* rhombohedral Sn₆CSi₃ (R3m, #160): r²SCAN (remark: doubtful: this method may have relaxed the cell to another structure than the given one) volume 26.7 Å³/atom
* orthorhombic PtAg₂Cu (Cmmm, #65): r²SCAN electron-phonon coupling constant λ 0.155, electrons' mean free path at 300 K 29.27 nm
* tetragonal Zr₂AuCd (P4mm, #99): GGA-PBEsol density of states within about 0.2 eV of the Fermi level 0.422 states/eV per atom, mean Fermi velocity 4.568 10⁵ m/s, shear modulus (Hill average) 44.93 GPa, Young's modulus (Hill average) 120.0 GPa, elastic constant C11 155.2 GPa, elastic constant C12 115.5 GPa
* InBSb2 (P-4m2), +2% uniaxial strain along [100]: r²SCAN lowest optical phonon at the zone centre (negative if imaginary) 28.55 cm⁻¹
* cubic ZrIrCuIn (F4̄3m, #216): GGA-PBEsol volume 16.6 Å³/atom
* hexagonal ZrPdIn (P6₃/mmc, #194): HSE formation energy -0.71 eV/atom
* tetragonal ordered Mg₂LaAl₀.₅In₀.₅O (I4/mmm, #139): GGA-PBEsol formation energy -1.09 eV/atom
* hexagonal W₂GeC (P6₃/mmc, #194), using the Nb₂GeC cell parameters: r2SCAN+SOC density of states within about 0.2 eV of the Fermi level 0.527 states/eV per atom
* Ca2La2Ir3RuSn4 (Fmm2): GGA-PBEsol bulk modulus 76 GPa
* La4Sc (R-3m), at 1.5 GPa: HSE03 volume 33.8 Å³/atom
* trigonal Ga₄Al₂As₃P₃ (P3m1, #156): PET-OMAD-S (machine-learned potential) lowest optical phonon at the zone centre (negative if imaginary) 39.35 cm⁻¹, mean lattice thermal conductivity at 300 K 29.07 W/(m K), lattice thermal conductivity across the c axis at 300 K 33.70 W/(m K), lattice thermal conductivity along the c axis at 300 K 19.80 W/(m K), mean lattice thermal conductivity at 300 K with a single isotope of each element 29.67 W/(m K)
* SnSi2CGe2 (I-4m2): GGA-PBEsol (remark: doubtful) density of states within about 0.2 eV of the Fermi level 0.349 states/eV per atom